Crystal, System, Theory, Length of the forming H–I bond [Å], Mayer's bond order for the nascent hydrogen-iodine bond
"TaI5 + HCl → TaClI4 + HI TS (protolysis, gas phase)", reaction path with spin multiplicity 1, ωB97X-D3(BJ), 1.82, 0.55